Compound & Symmetry & Method & N(E) within ~0.2 eV of E$_{F}$ [states/eV per atom] \\
\hline
HfMo$_{2}$N$_{4}$Zr & P4/mmm, no. 123 & rVV10 & 0.641 \\